{"compound": "amorphous In-Ga-Zn oxide (In:Ga:Zn = 2:1:1)", "system": "O atom (bonded to 3 In and 1 Zn; to 2 In and 1 Zn without the defect; 2.45 Å from the defect) at an O vacancy (charge +2; the missing O was bonded to 3 In and 1 Zn; nearest metals In at 2.4 Å, Zn at 2.5 Å, In at 2.6 Å, In at 2.6 Å and In at 3.4 Å)", "method": "r2SCAN", "remark": "not checked against measurements; a learned potential made the glass; without the cell's charged background, about 0.2 eV higher per unit of positive charge; with the core hole its sign may differ", "initial-state ΔBE(O 1s) vs. the O mean in the defect-free film [eV]": 0.25, "change in the atom's initial-state O 1s binding energy on introducing the defect [eV]": 0.27}
{"compound": "CH2NCH2* → CH2NCH* + H* step on the Ni-terminated δ-Ni2Si(100) slab (axes b < a < c)", "method": "harmonic transition-state theory on rev-vdW-DF2", "remark": "this method missed its lab check on barriers", "log10 k_fwd (s⁻¹) at 200 °C": 5.7, "log10 k_fwd (s⁻¹) at 300 °C": 7.0, "log10 k_fwd (s⁻¹) at 400 °C": 8.0, "log10 of the site-normalized backward rate constant in s⁻¹ at unit coverages, 300 °C": 8.6}
{"compound": "HfCp(NMe2)3 adsorbed on Co(0001), with a full layer of H in fcc hollows", "system": "1.19 intact molecules per nm²", "method": "r²SCAN+rVV10", "E_def,surf [eV]": 0.01, "energy cost of distorting the adsorbate from its free geometry to its adsorbed geometry [eV]": 0.13, "interaction energy between the deformed adsorbate and the deformed surface [eV]": -1.02, "nonlocal vdW term of the adsorption energy [eV]": -0.87}
{"compound": "reaction Si(CH3)2(N(C(CH3)(NCH3))(CH3))* → Si(CH3)(N(C(CH3)(NCH3))(CH3))* + CH3* on Ni(111)", "method": "RPBE//rev-vdW-DF2", "activation energy from the adsorbed reactant [eV]": 0.92}
{"compound": "gaseous TaCl3Br", "system": "name: bromotrichlorotantalum", "method": "ωB97M-V//ωB97X-D3(BJ)", "remark": "a ground state's spin is unsure", "contribution of tantalum 5d atomic orbitals to the molecular orbital holding the excess electron in the relaxed anion [%]": 70, "contribution of chlorine 3p atomic orbitals to the molecular orbital holding the excess electron in the relaxed anion [%]": 16, "contribution of bromine 4p atomic orbitals to the molecular orbital holding the excess electron in the relaxed anion [%]": 6, "fraction of the relaxed anion's excess-electron orbital outside the occupied free-atom shells [%]": 7, "root-mean-square radius of the excess electron's orbital at the optimized anion geometry [angstrom]": 1.7}
{"compound": "amorphous InGaZnO4 of low density (4.75 g/cm³)", "system": "O atom (bonded to 2 In and 1 Ga; 3.24 Å from the defect) at an O vacancy holding one H (charge -1; as H on metal; the missing O was bonded to 2 In and 1 Zn; nearest metals In at 2.1 Å, In at 2.1 Å, Zn at 2.2 Å, Zn at 2.7 Å and Zn at 3.6 Å)", "method": "r2SCAN", "remark": "such values missed their lab check; a learned potential made the glass; metals trap two of the electrons, and in HSE06 such forms are almost never as stable as charge +1", "electric quadrupole coupling constant C_Q of the O-17 nucleus [MHz]": 5.95, "asymmetry parameter of the nuclear quadrupole interaction": 0.47}
{"compound": "amorphous SiO2 after drying, with 1.4 free OH/nm² and exposed, strained Si centers", "system": "N atom (bonded to 2 H and N, and to Si of the surface) of intact adsorbed N2H4, surface coverage 0.69 nm⁻²", "method": "HSE06 ΔSCF on r²SCAN+rVV10 geometries", "remark": "its lab check passed, but had no case like this; one small patch, and a learned potential made the glass; the surface is metastable, as it has a lower form", "EB(N 1s) (adsorbate-free surface E_vac = 0, calibrated to one experimental line) [eV]": 408.53}
{"compound": "AlH3F* → AlH2F* + H* step on the Al-terminated γ-TiAl(110) slab", "method": "r²SCAN+rVV10//rev-vdW-DF2", "remark": "the same calculation in rev-vdW-DF2 missed its lab check; a bond is so stretched that an adsorbate may be little more than its pieces; the slab's lower magnetic state isn't used", "activation energy from the adsorbed reactant [eV]": 0.25}
{"compound": "Al(C2H5)(ad) + H(ad) → Al(ad) + C2H6(ad) on Al/Ir-terminated IrAl(110)", "method": "r²SCAN+rVV10//rev-vdW-DF2", "remark": "this method puts whole depositions too far uphill", "surface reaction energy ΔE, each adsorbate in its own cell [eV]": 0.95}
{"compound": "a-InGaZnO (In:Ga:Zn = 2:1:3)", "system": "In atom (neighbours O at 2.10, 2.12, 2.16, 2.26 and 2.31 Å; nearest metal Ga at 3.10 Å; 2.56 Å from the defect) at interstitial H (charge +1; as a hydroxyl; nearest metals Ga at 2.4 Å, In at 2.6 Å, In at 2.7 Å, In at 2.8 Å and In at 3.1 Å)", "method": "LAK on r²SCAN geometries", "remark": "such values missed their lab check, which had only other elements; a learned potential made the glass", "C_Q (e²qQ/h) of ¹¹⁵In [MHz]": 288, "asymmetry parameter of the nuclear quadrupole interaction": 0.72}
{"compound": "the gas-phase reaction HfMe4 + H2O → HfMe3(OH) + CH4", "method": "transition-state theory on PBE0-D3(BJ)", "remark": "not checked against measurements; a structure keeps a stray imaginary mode; the reactants first form a complex; the barrier from the reactants' complex may be much higher", "log10 of the pseudo-first-order rate coefficient (s⁻¹) at 200 °C under 100 Pa of the co-reactant": 3.8, "log10 of the pseudo-first-order rate coefficient (s⁻¹) at 300 °C under 100 Pa of the co-reactant": 3.7, "log10 of the pseudo-first-order rate coefficient (s⁻¹) at 400 °C under 100 Pa of the co-reactant": 3.7}
{"compound": "gas-phase ion-pair formation e⁻ + Mo(CO)(PMe3) → Mo(CO)⁻ + PMe3⁺ + e⁻", "method": "ωB97M-V//ωB97X-D3(BJ)", "remark": "not checked against measurements; a ground state's spin is unsure; spin-contaminated", "thermochemical threshold at 0 K [eV]": 8.43}
{"compound": "BN", "space_group": "F-43m", "system": "O on N's site next to a vacancy of B, charge -2, atom: B with 1 O at 1.52 Å and 3 N at 1.55 to 1.57 Å, 1.5 Å from the defect", "method": "PBEsol ΔSCF on r²SCAN geometries", "remark": "such values missed their lab check, which had only other elements", "ΔBE(B 1s) vs. defect-free bulk [eV]": -0.33}
{"compound": "N-doped Σ9 (114)[1-10] symmetric tilt grain boundary in bcc Mo", "system": "at interstitial sites, 2.37 atoms nm⁻² of solute", "method": "PBEsol + Landauer transport", "remark": "the same calculation in r2SCAN missed its lab check on pure metals' clean boundaries", "excess specific resistance relative to the clean boundary [fΩ m²]": 0.074, "AR [fΩ m²]": 0.915, "mean reflection coefficient for electrons [%]": 53.7, "Landauer–Büttiker conductance per unit area [×10¹⁵ S/m²]": 0.5865}
{"compound": "amorphous In-Ga-Zn oxide (In:Ga:Zn = 1:3:2)", "system": "O atom (bonded to 2 Ga and 1 Zn; 3.06 Å from the defect) at an O vacancy (charge 0; the missing O was bonded to 3 Ga; nearest metals Ga at 1.4 Å, Ga at 1.7 Å, Ga at 1.9 Å, Zn at 3.5 Å and Zn at 3.5 Å)", "method": "LAK on r²SCAN geometries", "remark": "such values missed their lab check; a learned potential made the glass", "electric quadrupole coupling constant C_Q of the O-17 nucleus [MHz]": 6.06}
{"compound": "the gas-phase dissociative ionization e⁻ + TiCl2(OEt) → TiCl(OEt) + Cl⁺ + 2 e⁻", "method": "ωB97M-V//ωB97X-D3(BJ)", "remark": "not checked against measurements", "thermochemical threshold at 0 K [eV]": 17.68}
{"compound": "gaseous MnMe(CO)3", "system": "name: tricarbonyl(methyl)manganese", "method": "binary-encounter-Bethe (BEB) theory on Hartree-Fock orbitals with an ωB97M-V threshold", "remark": "not checked against measurements; Hartree-Fock's electronic state may differ from DFT's; a ground state's spin is unsure", "total electron-impact ionization cross section Q_ion(10 eV) [Å²]": 0.257, "total electron-impact ionization cross section Q_ion(12 eV) [Å²]": 0.632, "total electron-impact ionization cross section Q_ion(15 eV) [Å²]": 1.45, "total electron-impact ionization cross section Q_ion(20 eV) [Å²]": 3.50, "total electron-impact ionization cross section Q_ion(30 eV) [Å²]": 7.78, "total electron-impact ionization cross section Q_ion(50 eV) [Å²]": 12.0}
{"compound": "pristine Rh(111)", "system": "N atom (in H3N2; bonded to H and N, and to 2 Rh of the surface) of the adsorbed product of the step N2H4 → NHNH2* + H* (N2H4 dissociates at a bond to H), surface coverage 1.01 nm⁻²", "method": "r²SCAN ΔSCF on r²SCAN+rVV10 geometries", "remark": "not checked against measurements; the product may have lower forms", "N 1s core-level shift (CLS) referenced to N with 2 H and one N as neighbors in the free N2H4 molecule, with the surface's pre-adsorption work function added [eV]": -1.55, "N 1s BE shift due to initial-state effects (reference: N attached to 2 H and one other N in an isolated N2H4 molecule, after addition of the work function of the surface without adsorbate) [eV]": 2.91, "N 1s final-state shift vs. N bonded to 2 H and one N in gas-phase N2H4 after addition of the adsorbate-free substrate's work function [eV]": -4.46}
{"compound": "a-InGaZnO (In:Ga:Zn = 1:2:1)", "system": "O atom (bonded to 2 Ga and 1 Zn; to 3 Ga without the defect; 3.90 Å from the defect) at an O vacancy holding one H (charge -1; as H on metal; the missing O was bonded to 3 Ga; nearest metals Ga at 1.4 Å, Zn at 2.0 Å, Ga at 2.3 Å, Zn at 3.0 Å and Ga at 3.2 Å)", "method": "HSE06 on r²SCAN geometries", "remark": "such values missed their lab check; a learned potential made the glass; metals trap two of the electrons, and in HSE06 such forms are almost never as stable as charge +1", "electric quadrupole coupling constant C_Q of the O-17 nucleus [MHz]": 4.58}
{"compound": "acetylacetone (enol) adsorbed on β-Si3N4(0001) with 6.0 F and 6.0 NH per nm²", "system": "0.67 intact molecules per nm²", "method": "ωB97M-V//r²SCAN+rVV10", "remark": "not checked against measurements", "energy of adsorption, negative when adsorption is favorable [eV]": -0.66}
{"compound": "reaction Ru(dmbd)(CO)3* → Ru(CH3C(CH2)C(CH2)CH2)(CO)3* + H* on Ru/Si-terminated CsCl-type RuSi(110)", "system": "dmbd: 2,3-dimethylbutadiene", "method": "optB88-vdW//rev-vdW-DF2", "remark": "the same calculation in rev-vdW-DF2 missed its lab check", "activation energy from the adsorbed reactant [eV]": 1.13, "TS energy vs. gas-phase reactant [eV]": 0.24}
{"compound": "AlCl3 adsorbed on bare AlN(10-10)", "system": "coverage 1.08 per nm², intact", "method": "RPA+rSE@PBEsol//r²SCAN+rVV10", "remark": "not checked against measurements; counts from the monomer, though the vapour can be largely dimers; at best metastable, as a reacted form is lower in r2SCAN+rVV10", "energy of adsorption, negative when adsorption is favorable [eV]": -4.05}
{"compound": "a-InGaZnO (In:Ga:Zn = 1:4:1)", "system": "H atom (neighbours Ga at 1.65 Å (which has 3 O), Ga at 1.88 Å (3 O); nearest O at 2.63 and 2.76 Å) at an O vacancy holding one H (charge 0; as H on metal; the missing O was bonded to 2 Ga and 1 Zn; nearest metals Ga at 1.7 Å, Ga at 2.0 Å, Zn at 2.2 Å, Ga at 3.3 Å and Ga at 3.3 Å)", "method": "r2SCAN", "remark": "a learned potential made the glass; it may ionize in a larger cell; this form is never the stable one in HSE06", "s-projected atomic spin population (PAW sphere) [electrons]": 0.023}
{"compound": "Si27C18O45H54 model of porous organosilicate glass (SiCOH) with two methyls for every three silicon atoms", "system": "reaction Si-O + HCl → Si-Cl + H-O of one molecule with one Si-O bond, for one representative 1.62 Å Si–O bond, attacked Si coordinated by 3 O and 1 C, leaving O by 2 Si, Si–O–Si angle 150°", "method": "r²SCAN+rVV10", "remark": "barely checked against measurements; the glass is a bond-switching model; probably about 0.2 eV too low, to judge by coupled cluster on molecules", "energy of the activated complex relative to the free gas and the bare glass [eV]": 1.12, "activation energy Ea from the lowest-energy pre-reaction state at the bond [eV]": 1.54}
{"compound": "reaction Ru(tmm)* → Ru(CH2C(CH)CH2)* + H* on Ru(0001) precovered with 11.8 O per nm²", "system": "1.02 nm² cell, tmm: trimethylenemethane", "method": "RPBE//rev-vdW-DF2", "remark": "the layer rearranges into a higher form than its reference, and a lower one may exist; it binds differently on the clean surface", "difference in gas-referenced transition-state energy between the covered and clean surfaces (covered − clean) [eV]": 2.42}
{"compound": "reaction TiCl4(g) + 13/3 Al(CH3)3(g) + 13/2 H2(g) → Al3Ti(s) + 4/3 AlCl3(g) + 13 CH4(g)", "method": "CCSD(T) with measured sublimation enthalpies and rev-vdW-DF2's formation energy of the solid", "298 K reaction enthalpy [eV]": -9.17}
{"compound": "Al/Cl co-substituted rutile TiO2 (2 Ti-site Al and 2 O-site Cl per 8 f.u.)", "system": "most stable configuration found, fully relaxed cell, monoclinic Cm, parent rutile axes with a ≤ b, monodomain, constant strain, T = 0 K", "method": "LDA", "remark": "the same calculation in r2SCAN+rVV10 missed its lab check; the cell is polar, so this may be a frozen ferroelectric's response; undoped rutile TiO2 comes out much too soft", "large-signal εr (E ∥ c, ±1 MV/cm)": 43.1, "P(1 MV/cm) − P(0) along c in the stiffer sense [μC cm⁻²]": 3.71, "electrostatic energy density stored under a c-axis field of 1 MV/cm in the stiffer sense [J/cm³]": 1.85, "electric polarisation induced by a 1 MV/cm field in the more polarisable sense of the c axis [μC cm⁻²]": 3.74, "electrostatic energy density stored under a field of 1 MV/cm applied in the softer sense of the c axis [J/cm³]": 1.87}
{"compound": "gas-phase ion-pair formation e⁻ + AsCl2(OtBu) → AsCl(OtBu)⁺ + Cl⁻ + e⁻", "method": "ωB97M-V//ωB97X-D3(BJ)", "remark": "not checked against measurements", "thermochemical threshold at 0 K [eV]": 7.13}
{"compound": "oxygen vacancy with 2 incorporated hydrogen atoms near the interface of amorphous HfO2 on amorphous InGaZn4O7", "system": "0.9 Å deep in a-InGaZn4O7, measured from interface 2", "method": "HSE06", "remark": "one site in one model; includes a wider rearrangement of the stack; not checked against measurements", "total detachment energy of 2 H to free atoms, Fermi level at the conduction band edge of amorphous InGaZn4O7 [eV]": 6.20}
{"compound": "the gas-phase dissociation VOF3 → VOF2 + F", "method": "CCSD(T)//ωB97X-D3(BJ)", "remark": "not checked against measurements; some of this molecule's thresholds have a large triples correction", "dissociation energy at 0 K [eV]": 5.10}
{"compound": "H2 adsorbed on Ni/Si-terminated NiSi(111) precovered with 2.6 Si per nm²", "system": "1.16 nm² cell", "method": "RPBE//rev-vdW-DF2", "remark": "the same calculation in rev-vdW-DF2 missed its lab check on clean surfaces", "Ead (negative = bound) [eV]": 0.02, "change in adsorption energy relative to the clean surface (positive = weaker binding) [eV]": 0.00}
{"compound": "bare Si(100) in the p(2×2) buckled-dimer reconstruction", "system": "Cl atom (bonded to Si of the surface; one of 3 alike) of reacted GaCl3 (split into Ga (on Si) and 3 × Cl (on Si)), surface coverage 0.85 nm⁻²", "method": "HSE06 ΔSCF on r²SCAN+rVV10 geometries", "remark": "its lab check passed, but had no case like this; other products may be lower", "EB(Cl 2p3/2) (adsorbate-free surface E_vac = 0, calibrated to one experimental line) [eV]": 204.04}